Calculated properties

1. Bi2O2S (Pnnm): DD-RSH-CAM with spin-orbit coupling theoretical band gap 1.31 eV